First-principles data

At the MACE-MPA-0 (machine-learned potential) level, a neutral arsenic-site vacancy (V<sub>As</sub>) in AgIn<sub>3</sub>As<sub>2</sub>Se<sub>2</sub> [P-4m2, No. 115] (32-atom cell, chemical potentials of the pure elements) shows an E<sub>form</sub> of 2.0 eV. At the HSE06 level, a neutral Mn-on-Ti antisite in Ba3Ti2MnO9 [P-3m1] (45-atom cell, from the pure elements) (remark: doubtful: it includes the strain energy of another functional's geometry) shows an E<sub>form</sub> of 5.2 eV. According to r²SCAN, a neutral iron-site vacancy (V<sub>Fe</sub>) (site 2 of 3) in intermetallic Ti<sub>4</sub>Fe<sub>3</sub>Pd [P4/mmm, No. 123] (32-atom cell, chemical potentials of the pure elements) (remark: doubtful) has an E<sub>form</sub> of 1.3 eV. According to HSE06, a neutral silver-site vacancy (V<sub>Ag</sub>) (next to 3 Ag, 1 S and 2 Te) in Ag<sub>2</sub>TeS [Cmc2<sub>1</sub>, No. 36] (32-atom cell, chemical potentials of the pure elements) (remark: doubtful: it includes the strain energy of another functional's geometry) has an E<sub>form</sub> of 0.2 eV. According to PBEsol, a neutral aluminum-site vacancy (V<sub>Al</sub>) in intermetallic Sr<sub>3</sub>Ga<sub>3</sub>Al<sub>2</sub> [P2<sub>1</sub>/m, No. 11] (32-atom cell, chemical potentials of the pure elements) has an E<sub>form</sub> of 1.5 eV. At the r²SCAN level, a neutral Sc vacancy (site 2 of 2) in MgSc2TaN4 [P2/m] (32-atom cell, from the pure elements) shows an E<sub>form</sub> of 5.2 eV. At the BEEF-vdW level, a neutral nickel-on-silver antisite defect (Ni<sub>Ag</sub>) (site 7 of 8) in intermetallic NiAg<sub>8</sub>In<sub>5</sub> [Pm, No. 6] (28-atom cell, chemical potentials of the pure elements) (remark: doubtful: it includes the strain energy of another functional's geometry) shows an E<sub>form</sub> of 0.0 eV. According to r²SCAN, a neutral silver-site vacancy (V<sub>Ag</sub>) in BaAgO<sub>2</sub> (barium silver oxide) [P4/mmm, No. 123] (32-atom cell, chemical potentials of the pure elements) has an E<sub>form</sub> of 1.0 eV. According to PBEsol, a neutral ruthenium-on-hafnium antisite defect (Ru<sub>Hf</sub>) (14-fold site) in intermetallic Hf<sub>6</sub>RuIn<sub>2</sub> [P-62m, No. 189] (27-atom cell, chemical potentials of the pure elements) has an E<sub>form</sub> of 0.5 eV. At the r²SCAN level, a neutral gallium-site vacancy (V<sub>Ga</sub>) (6-fold site) in intermetallic Y<sub>3</sub>Cu<sub>2</sub>Ga<sub>7</sub> [R-3m, No. 166] (48-atom cell, chemical potentials of the pure elements) shows an E<sub>form</sub> of 1.4 eV. At the LDA level, a neutral magnesium-site vacancy (V<sub>Mg</sub>) (next to 4 Mg and 4 Sc) in intermetallic Mg<sub>2</sub>ScZn [F-43m, No. 216] (32-atom cell, chemical potentials of the pure elements) (remark: doubtful: it includes the strain energy of another functional's geometry) shows an E<sub>form</sub> of 0.3 eV. According to PBEsol, a neutral barium-site vacancy (V<sub>Ba</sub>) in BaLaAuTe<sub>3</sub> (barium lanthanum gold telluride) [P2<sub>1</sub>/m, No. 11] (24-atom cell, chemical potentials of the pure elements) (remark: doubtful) has an E<sub>form</sub> of 4.8 eV.